Calculated properties

Within transition-state theory on r²SCAN+rVV10, ZrCl4 adsorbed on a full inhibitor layer of aniline (bound by aniline → C6H6N* + ½ H2; 2.0 per nm²) on clean (110) facet of W (1.48 nm² supercell) (remark: not checked against measurements; the reference layer relaxed to a lower form; with estimated vibrations) is found to have an Arrhenius activation energy of molecular desorption at 250 °C of 2.31 eV, a log₁₀ of the Arrhenius prefactor for desorption of the intact molecule, in s⁻¹, at 250 °C of 17.7, a log10(k_des/s⁻¹) for molecular desorption at 150 °C of -9.9, a log10(k_des/s⁻¹) for molecular desorption at 250 °C of -4.6 and a log10(k_des/s⁻¹) for molecular desorption at 350 °C of -1.0. Within transition-state theory on r²SCAN+rVV10, MoO2Cl2 adsorbed on a full inhibitor layer of HCOOH (bound by HCOOH → CHO2* + ½ H2; 5.6 per nm²) on bare TiN(100) (1.78 nm² cell) (remark: not checked against measurements; with estimated vibrations) is found to have an Arrhenius activation energy of molecular desorption at 400 °C of 0.45 eV, a log₁₀ of the Arrhenius prefactor for desorption of the intact molecule, in s⁻¹, at 400 °C of 16.4, a log10(k_des/s⁻¹) for molecular desorption at 250 °C of 12.0 and a log10(k_des/s⁻¹) for molecular desorption at 400 °C of 13.0. Tetrakis(dimethylamido)hafnium adsorbed on a full inhibitor layer of butyl(dimethylamino)dimethylsilane (bound by SiMe2(nBu)(NMe2) + H* → SiC6H15* + C2H7N; 2.1 per nm²) on amorphous SiO2 with 4.1 OH per nm² (1.45 nm² cell) was studied in transition-state theory on rev-vdW-DF2//r²SCAN+rVV10 (remark: not checked against measurements; one patch of a glass that a learned potential made; the slab has a lower form; with estimated vibrations), where its Arrhenius activation energy of molecular desorption at 250 °C equals 0.68 eV, its log10(k_des/s⁻¹) for molecular desorption at 150 °C equals 11.0 and its log10(k_des/s⁻¹) for molecular desorption at 250 °C equals 12.5. Bis(ethylcyclopentadienyl)ruthenium adsorbed on a full inhibitor layer of bis(dimethylamino)dimethylsilane (bound by SiMe2(NMe2)2 + 2 H* → SiC4H13N* + C2H7N; 2.0 per nm²) on amorphous WO₃, OH coverage 4.1 nm⁻² (native WOx model) (1.46 nm² supercell) was studied in transition-state theory on optB88-vdW//r²SCAN+rVV10 (remark: not checked against measurements; one patch of a glass that a learned potential made; with estimated vibrations), where its Arrhenius activation energy of molecular desorption at 250 °C equals 0.93 eV, its log10(k_des/s⁻¹) for molecular desorption at 150 °C equals 7.1, its log10(k_des/s⁻¹) for molecular desorption at 250 °C equals 9.3 and its log10(k_des/s⁻¹) for molecular desorption at 350 °C equals 10.7. Within transition-state theory on optB88-vdW//r²SCAN+rVV10, H2O adsorbed on a full inhibitor layer of hexamethyldisilazane (bound by SiMe3(NHSiMe3) → Si2C6H18N* + ½ H2; 1.9 per nm²) on clean (0001) facet of Ru (1.57 nm² supercell) (remark: r2SCAN+rVV10 missed its lab check on layers' densities and losses) is found to have an Arrhenius activation energy of molecular desorption at 250 °C of 0.40 eV, a log10(k_des/s⁻¹) for molecular desorption at 150 °C of 12.0 and a log10(k_des/s⁻¹) for molecular desorption at 250 °C of 12.9. WF6 adsorbed on disordered RuO₂ layer on Ru(0001), with 3.8 OH per nm² (a model of ruthenium's native oxide) (1.57 nm² supercell) was studied in transition-state theory on optB88-vdW//r²SCAN+rVV10 (remark: not checked against measurements; includes a rearrangement of the surface; its electronic state is in doubt; one patch of a glass that a learned potential made), where its Arrhenius activation energy of molecular desorption at 250 °C equals 0.90 eV, its log10(k_des/s⁻¹) for molecular desorption at 150 °C equals 6.7, its log10(k_des/s⁻¹) for molecular desorption at 250 °C equals 8.8, its log10(k_des/s⁻¹) for molecular desorption at 350 °C equals 10.2 and its log10(k_des/s⁻¹) for molecular desorption at 450 °C equals 11.1. Within transition-state theory on optB88-vdW//r²SCAN+rVV10, tris(acetylacetonato)ruthenium adsorbed on amorphous TiO2 with 4.1 OH per nm² (1.46 nm² cell) (remark: not checked against measurements; a lower, reacted state exists; one patch of a glass that a learned potential made) is found to have an Arrhenius activation energy of molecular desorption at 250 °C of 1.58 eV, a log10(k_des/s⁻¹) for molecular desorption at 150 °C of 1.6, a log10(k_des/s⁻¹) for molecular desorption at 250 °C of 5.2, a log10(k_des/s⁻¹) for molecular desorption at 350 °C of 7.7 and a log10(k_des/s⁻¹) for molecular desorption at 450 °C of 9.4. MoCl5 adsorbed on a full inhibitor layer of acetylacetone (enol) (bound by Hacac → C5H7O2* + H*; 2.6 per nm²), less one molecule per cell, on bare C54-TiSi2(001) (1.57 nm² cell) was studied in transition-state theory on rev-vdW-DF2//r²SCAN+rVV10 (remark: not checked against measurements; the slab has a lower form; with estimated vibrations), where its Arrhenius activation energy of molecular desorption at 400 °C equals 5.27 eV, its log10(k_des/s⁻¹) for molecular desorption at 250 °C equals -31.4, its log10(k_des/s⁻¹) for molecular desorption at 400 °C equals -20.1 and its log10(k_des/s⁻¹) for molecular desorption at 550 °C equals -12.9. Within transition-state theory on HSE06-D3(BJ)//r²SCAN+rVV10, tricarbonyl(trimethylenemethane)ruthenium adsorbed on amorphous Al₂O₃ surface bearing 7.2 OH groups per nm² (1.11 nm² supercell) (remark: not checked against measurements; one patch of a glass that a learned potential made; the slab has a lower form) is found to have an Arrhenius activation energy of molecular desorption at 250 °C of 0.72 eV, a log10(k_des/s⁻¹) for molecular desorption at 150 °C of 8.8, a log10(k_des/s⁻¹) for molecular desorption at 250 °C of 10.4, a log10(k_des/s⁻¹) for molecular desorption at 350 °C of 11.5 and a log10(k_des/s⁻¹) for molecular desorption at 450 °C of 12.3. Dicarbonyl(methylcyclopentadienyl)(nitrosyl)molybdenum adsorbed on hydroxylated m-ZrO₂(-111), bridging OH coverage 4.5 nm⁻² (1.33 nm² supercell) was studied in transition-state theory on r²SCAN+rVV10 (remark: not checked against measurements), where its Arrhenius activation energy of molecular desorption at 250 °C equals 0.97 eV, its log₁₀ of the Arrhenius prefactor for desorption of the intact molecule, in s⁻¹, at 250 °C equals 18.9, its log10(k_des/s⁻¹) for molecular desorption at 150 °C equals 7.3, its log10(k_des/s⁻¹) for molecular desorption at 250 °C equals 9.6, its log10(k_des/s⁻¹) for molecular desorption at 350 °C equals 11.1 and its log10(k_des/s⁻¹) for molecular desorption at 450 °C equals 12.1. Tricarbonyl(cycloheptatriene)molybdenum adsorbed on OH/NH-covered β-Si₃N₄(0001), with 6.0 OH nm⁻² and 6.0 NH nm⁻² (1.50 nm² supercell) was studied in transition-state theory on optB88-vdW//r²SCAN+rVV10 (remark: not checked against measurements; the slab has a lower form), where its Arrhenius activation energy of molecular desorption at 250 °C equals 0.79 eV, its log10(k_des/s⁻¹) for molecular desorption at 150 °C equals 8.7, its log10(k_des/s⁻¹) for molecular desorption at 250 °C equals 10.5, its log10(k_des/s⁻¹) for molecular desorption at 350 °C equals 11.7 and its log10(k_des/s⁻¹) for molecular desorption at 450 °C equals 12.5. Within transition-state theory on r²SCAN+rVV10, HfCl4 adsorbed on a full inhibitor layer of butyl(dimethylamino)dimethylsilane (bound by SiMe2(nBu)(NMe2) → SiC8H20N* + ½ H2; 1.3 per nm²) on clean (111) facet of Cu (1.48 nm² supercell) (remark: not checked against measurements; it binds more strongly between the inhibitors; rates may be too high at low temperature; with estimated vibrations) is found to have an Arrhenius activation energy of molecular desorption at 250 °C of 0.45 eV, a log₁₀ of the Arrhenius prefactor for desorption of the intact molecule, in s⁻¹, at 250 °C of 16.5, a log10(k_des/s⁻¹) for molecular desorption at 150 °C of 11.1, a log10(k_des/s⁻¹) for molecular desorption at 250 °C of 12.1 and a log10(k_des/s⁻¹) for molecular desorption at 350 °C of 12.8. HfCl4 adsorbed on Si₀.₅Ge₀.₅(100)-(2×1) slab with one H adsorbed on each atom of the surface dimers (1.22 nm² supercell) was studied in transition-state theory on ωB97M-V//r²SCAN+rVV10 (remark: not checked against measurements; one random arrangement of the alloy), where its Arrhenius activation energy of molecular desorption at 250 °C equals 0.52 eV, its log10(k_des/s⁻¹) for molecular desorption at 150 °C equals 10.0, its log10(k_des/s⁻¹) for molecular desorption at 250 °C equals 11.2, its log10(k_des/s⁻¹) for molecular desorption at 350 °C equals 12.0 and its log10(k_des/s⁻¹) for molecular desorption at 450 °C equals 12.6. Within transition-state theory on r²SCAN+rVV10, tetrakis(dimethylamido)hafnium adsorbed on a full inhibitor layer of hexamethyldisilazane (bound by SiMe3(NHSiMe3) + H* → SiC3H9* + SiC3H11N; 2.5 per nm²), less one molecule per cell, on amorphous HfO₂ surface bearing 6.7 OH groups per nm² (1.19 nm² supercell) (remark: not checked against measurements; one patch of a glass that a learned potential made; with estimated vibrations) is found to have an Arrhenius activation energy of molecular desorption at 250 °C of 0.91 eV, a log₁₀ of the Arrhenius prefactor for desorption of the intact molecule, in s⁻¹, at 250 °C of 19.1, a log10(k_des/s⁻¹) for molecular desorption at 150 °C of 8.2, a log10(k_des/s⁻¹) for molecular desorption at 250 °C of 10.3 and a log10(k_des/s⁻¹) for molecular desorption at 350 °C of 11.7. Within transition-state theory on optB88-vdW//r²SCAN+rVV10, MoCl5 adsorbed on a full inhibitor layer of aniline (bound by aniline + OH* → C6H6N* + H2O; 3.9 per nm²) on amorphous Ta₂O₅ surface bearing 4.7 OH groups per nm² (1.27 nm² supercell) (remark: not checked against measurements; its electronic state is in doubt; one patch of a glass that a learned potential made; the adsorbed precursor is ionized, so this holds only at about one per cell; the slab has a lower form; with estimated vibrations) is found to have an Arrhenius activation energy of molecular desorption at 400 °C of 0.82 eV, a log10(k_des/s⁻¹) for molecular desorption at 250 °C of 8.4, a log10(k_des/s⁻¹) for molecular desorption at 400 °C of 10.2 and a log10(k_des/s⁻¹) for molecular desorption at 550 °C of 11.3. Within transition-state theory on optB88-vdW//r²SCAN+rVV10, diethylzinc adsorbed on a full inhibitor layer of aniline (bound by aniline → C6H6N* + ½ H2; 2.6 per nm²), less one molecule per cell, on clean (110) facet of Mo (1.54 nm² supercell) (remark: not checked against measurements; with estimated vibrations) is found to have an Arrhenius activation energy of molecular desorption at 250 °C of 1.63 eV, a log10(k_des/s⁻¹) for molecular desorption at 150 °C of -1.6, a log10(k_des/s⁻¹) for molecular desorption at 250 °C of 2.1 and a log10(k_des/s⁻¹) for molecular desorption at 350 °C of 4.6. (cyclopentadienyl)trimethoxohafnium adsorbed on clean (0001) facet of Co (0.84 nm² supercell) was studied in transition-state theory on optB88-vdW//r²SCAN+rVV10 (remark: not checked against measurements; crowded by its periodic images), where its Arrhenius activation energy of molecular desorption at 250 °C equals 1.65 eV, its log10(k_des/s⁻¹) for molecular desorption at 150 °C equals 1.5, its log10(k_des/s⁻¹) for molecular desorption at 250 °C equals 5.3, its log10(k_des/s⁻¹) for molecular desorption at 350 °C equals 7.8 and its log10(k_des/s⁻¹) for molecular desorption at 450 °C equals 9.6. Within transition-state theory on optB88-vdW//r²SCAN+rVV10, (dimethylamino)trimethylsilane adsorbed on CoSi₂(111) (bare, Si-Co-Si termination) (1.10 nm² supercell) (remark: not checked against measurements) is found to have an Arrhenius activation energy of molecular desorption at 250 °C of 0.84 eV, a log10(k_des/s⁻¹) for molecular desorption at 150 °C of 9.0, a log10(k_des/s⁻¹) for molecular desorption at 250 °C of 10.9, a log10(k_des/s⁻¹) for molecular desorption at 350 °C of 12.2 and a log10(k_des/s⁻¹) for molecular desorption at 450 °C of 13.1. (cyclopentadienyl)tris(dimethylamido)hafnium adsorbed on amorphous MoO₃ with an OH density of 4.1 nm⁻², as a model of native Mo oxide (1.46 nm² supercell) was studied in transition-state theory on HSE06-D3(BJ)//r²SCAN+rVV10 (remark: not checked against measurements; an electron probably moves on adsorption; its electronic state is in doubt; one patch of a glass that a learned potential made), where its Arrhenius activation energy of molecular desorption at 250 °C equals 1.37 eV, its log10(k_des/s⁻¹) for molecular desorption at 150 °C equals 4.5, its log10(k_des/s⁻¹) for molecular desorption at 250 °C equals 7.6, its log10(k_des/s⁻¹) for molecular desorption at 350 °C equals 9.7 and its log10(k_des/s⁻¹) for molecular desorption at 450 °C equals 11.2. (1-ethyl-1,4-cyclohexadiene)(ethylbenzene)ruthenium adsorbed on AlN(0001) with a mixed 3:1 NH₂:NH₃ termination, one group on every top Al atom (1.00 nm² supercell) was studied in transition-state theory on HSE06-D3(BJ)//r²SCAN+rVV10 (remark: not checked against measurements; crowded by its periodic images; the polar slab has an unscreened field), where its Arrhenius activation energy of molecular desorption at 250 °C equals 0.86 eV, its log10(k_des/s⁻¹) for molecular desorption at 150 °C equals 8.0, its log10(k_des/s⁻¹) for molecular desorption at 250 °C equals 10.0, its log10(k_des/s⁻¹) for molecular desorption at 350 °C equals 11.3 and its log10(k_des/s⁻¹) for molecular desorption at 450 °C equals 12.2. Within transition-state theory on HSE06-D3(BJ)//r²SCAN+rVV10, B2H6 adsorbed on amorphous Si2N2O with 1.7 NH2, 3.4 OH and 3.4 NH per nm² (1.18 nm² cell) (remark: not checked against measurements; one patch of a glass that a learned potential made; the slab has a lower form) is found to have an Arrhenius activation energy of molecular desorption at 250 °C of 0.30 eV, a log10(k_des/s⁻¹) for molecular desorption at 150 °C of 11.2, a log10(k_des/s⁻¹) for molecular desorption at 250 °C of 12.0, a log10(k_des/s⁻¹) for molecular desorption at 350 °C of 12.4 and a log10(k_des/s⁻¹) for molecular desorption at 450 °C of 12.7.